DFT results

- IrGe2 (I4/mcm): r²SCAN interband ε2 (3 eV) 13, interband ε2 (5 eV) 17
- Sc2Pd3In (P-3m1): r²SCAN interband ε2 (3 eV) 7.9, interband ε2 (5 eV) 12
- RhGe4P4 (P1): r²SCAN interband ε2 (0.5 eV) 22, interband ε2 (0.75 eV) 15, interband ε2 (1 eV) 11, interband ε2 (1.25 eV) 6.2, interband ε2 (1.5 eV) 4.3, interband ε2 (2 eV) 4.4
- Pd3Ba2As3 (Immm): r²SCAN interband ε2 (0.5 eV) 31, interband ε2 (0.75 eV) 21, interband ε2 (1 eV) 12, interband ε2 (1.25 eV) 13, interband ε2 (1.5 eV) 13, interband ε2 (2 eV) 10
- Cu4Pd4Fe (I4/mmm): r²SCAN interband ε2 (3 eV) 10, interband ε2 (5 eV) 4.9
- InZnZr6 (Pm-3): r²SCAN interband ε2 (0.5 eV) 118, interband ε2 (0.75 eV) 85, interband ε2 (1 eV) 56, interband ε2 (1.25 eV) 51, interband ε2 (1.5 eV) 33, interband ε2 (2 eV) 23
- Ru2Y3Ge4 (C2/m): r²SCAN interband ε2 (3 eV) 13, interband ε2 (5 eV) 9.1
- InZn7 (Fm-3m): r²SCAN interband ε2 (0.5 eV) 36, interband ε2 (0.75 eV) 10, interband ε2 (1 eV) 4.8, interband ε2 (1.25 eV) 2.9, interband ε2 (1.5 eV) 2.0, interband ε2 (2 eV) 2.4
- Sc3S2 (R-3c): r²SCAN interband ε2 (3 eV) 7.7, interband ε2 (5 eV) 4.2
- CaNiAl4 (Cmcm): r²SCAN interband ε2 (0.5 eV) 54, interband ε2 (0.75 eV) 47, interband ε2 (1 eV) 36, interband ε2 (1.25 eV) 34, interband ε2 (1.5 eV) 25, interband ε2 (2 eV) 22
- CaLaMg (P4/nmm): r²SCAN interband ε2 (0.5 eV) 80, interband ε2 (0.75 eV) 61, interband ε2 (1 eV) 39, interband ε2 (1.25 eV) 28, interband ε2 (1.5 eV) 19, interband ε2 (2 eV) 13
- RhSc2Ge (P21/m): r²SCAN interband ε2 (3 eV) 14, interband ε2 (5 eV) 10
- VNi4Zn (C2/m): r²SCAN interband ε2 (0.5 eV) 95, interband ε2 (0.75 eV) 65, interband ε2 (1 eV) 49, interband ε2 (1.25 eV) 41, interband ε2 (1.5 eV) 37, interband ε2 (2 eV) 33
- AlB2-type Ni2Th: r²SCAN interband ε2 (3 eV) 15, interband ε2 (5 eV) 7.2
- AlNi4Sr2Ge3 (P-4m2): r²SCAN interband ε2 (0.5 eV) 88, interband ε2 (0.75 eV) 42, interband ε2 (1 eV) 26, interband ε2 (1.25 eV) 21, interband ε2 (1.5 eV) 14, interband ε2 (2 eV) 12
- Pt3RuCa2Si4 (P-4m2): r²SCAN interband ε2 (0.5 eV) 32, interband ε2 (0.75 eV) 41, interband ε2 (1 eV) 33, interband ε2 (1.25 eV) 28, interband ε2 (1.5 eV) 26, interband ε2 (2 eV) 20